Simulation summary

Crystal	System	Method	Remark	Result
the reaction Al(CH3)3Cl* + MoO2Cl* → Al(CH3)2Cl* + MoO2(CH3)Cl* on Mo(111)	-	harmonic transition-state theory on r2SCAN+rVV10//rev-vdW-DF2	the same calculation in rev-vdW-DF2 missed its lab check on barriers; close to its periodic image, so may depend on the cell's size; the barrier may be far too high, as the path may not begin at the reactant's lowest pose; only an estimate, as no saddle converged; further bonds break past the saddle	log10(k<sub>f</sub>/s⁻¹) at 200 °C, per site at unit coverages 2.3; log10(k<sub>f</sub>/s⁻¹) at 300 °C, per site at unit coverages 4.1; log10(k<sub>f</sub>/s⁻¹) at 400 °C, per site at unit coverages 5.5; lg(k<sub>rev</sub>/s⁻¹) at 300 °C, site-normalised, unit coverages -7.2
the reaction cyclo[C(CH2CH3)CH2CH2CHCH]* → EtCpH* + H* on Ru(10-11)	EtCpH: 1-ethylcyclopentadiene	harmonic transition-state theory on optB88-vdW//rev-vdW-DF2	the same calculation in rev-vdW-DF2 missed its lab check on barriers	log10 of the forward rate constant in s⁻¹ at 200 °C 12.4; log10 of the forward rate constant in s⁻¹ at 300 °C 12.6; log10 of the forward rate constant in s⁻¹ at 400 °C 12.7; lg(k<sub>rev</sub>/s⁻¹) at 300 °C, site-normalised, unit coverages 7.4